r²SCAN run on InAlS3 (space group P61) finished: formation energy from the elements = -1.02 eV atom⁻¹